Simulation summary

When Hf(NMe2)4 adsorbed on bare InP(110) (coverage 0.68 per nm², intact) is calculated with RPBE-D3//r2SCAN+rVV10 (remark: the same calculation in r2SCAN+rVV10 missed its lab check), the adsorption energy (negative if bound) is -1.49 eV.
We ran r2SCAN+rVV10 on SiMe3Cl adsorbed on bare amorphous InGaZnO4 (adsorbed without dissociation, 0.86/nm²) (remark: not checked against measurements; one small patch, and a learned potential made the glass; at best metastable, as a reacted form is lower in r2SCAN+rVV10) and found that its adsorption energy (negative if bound) is -1.19 eV.
When RuO2 adsorbed on Ru(0001) precovered with 3.9 O per nm² (1.02 nm² cell) is calculated with rev-vdW-DF2 (remark: this method missed its lab check on clean surfaces; the layer rearranges into a higher form than its reference, and a lower one may exist), the adsorption energy (negative if bound) is -4.35 eV and the change in adsorption energy from the clean surface (positive if weaker) is 0.68 eV.
When H2O adsorbed on hydroxylated monoclinic HfO2(-111), with 2.3 terminal OH and 2.3 bridging OH per nm² (coverage 0.76 per nm², intact) is calculated with RPBE-D3//r2SCAN+rVV10 (remark: not checked against measurements), the adsorption energy (negative if bound) is -1.11 eV.